K$_2$Re$_3$Se$_6$ (C2/c, no. 15), H in an interstitial position by r²SCAN, against HSE06's band edges => donor energy level below the bottom of the conduction band 0.35 eV, acceptor level above the VBM 1.60 eV, depth of the deepest CTL from the closest band edge 0.35 eV
RbLiS (P4/nmm), Rb vacancy by r²SCAN+rVV10, against HSE06's band edges => donor energy level below the bottom of the conduction band 3.95 eV, acceptor level above the VBM 0.74 eV, depth of the deepest CTL from the closest band edge 0.74 eV
NaScTe$_2$ (R-3m, no. 166), Sb dopant on a Te site by r²SCAN+rVV10, against HSE06's band edges => donor energy level below the bottom of the conduction band 1.31 eV, height of the impurity acceptor level above the valence-band edge 0.10 eV, depth of the deepest CTL from the closest band edge 0.10 eV
tetragonal PbTiO3 (P4mm), Al on Ti's site by r²SCAN, against HSE06's band edges => donor energy level below the bottom of the conduction band 3.06 eV, acceptor level above the VBM 0.01 eV, depth of the deepest CTL from the closest band edge 0.01 eV
Li2Ca3S4 (R-3m), Na on Ca's site by r²SCAN, against HSE06's band edges => donor energy level below the bottom of the conduction band 3.78 eV, height of the impurity acceptor level above the valence-band edge 0.33 eV, depth of the deepest CTL from the closest band edge 0.33 eV
Na$_5$Sr$_2$Sb$_3$ (I4/mmm, no. 139), H in an interstitial position by r²SCAN, against HSE06's band edges => donor energy level below the bottom of the conduction band 0.97 eV, H$_i$ acceptor level above the VBM 0.37 eV, depth of the deepest CTL from the closest band edge 0.37 eV
Sr$_2$BiF (P2$_1$/c, no. 14), H in an interstitial position by r²SCAN, against HSE06's band edges => donor energy level below the bottom of the conduction band 0.74 eV, acceptor level above the VBM 0.53 eV, depth of the deepest CTL from the closest band edge 0.53 eV
LaYS$_3$ (Pnma, no. 62), P dopant on a S site by r²SCAN+rVV10, against HSE06's band edges => donor energy level below the bottom of the conduction band 1.88 eV, height of the impurity acceptor level above the valence-band edge 1.39 eV, depth of the deepest CTL from the closest band edge 1.39 eV
AlH$_3$ (Fd-3m, no. 227), Mg dopant on an Al site by r²SCAN, against HSE06's band edges => donor energy level below the bottom of the conduction band 2.60 eV, acceptor level above the VBM 1.71 eV, depth of the deepest CTL from the closest band edge 1.71 eV
ThSn2O4 (I4/mmm), In on Sn's site by r²SCAN+rVV10, against HSE06's band edges => donor energy level below the bottom of the conduction band 2.03 eV, acceptor level above the VBM 0.35 eV, depth of the deepest CTL from the closest band edge 0.35 eV
TlCdCl$_3$ (Cmcm, no. 63), Na dopant on a Cd site by r²SCAN+rVV10, against HSE06's band edges => donor energy level below the bottom of the conduction band 4.45 eV, height of the impurity acceptor level above the valence-band edge 0.79 eV, depth of the deepest CTL from the closest band edge 0.79 eV
YAgTe2 (P3m1), Ag vacancy by r²SCAN, against HSE06's band edges => donor energy level below the bottom of the conduction band 1.78 eV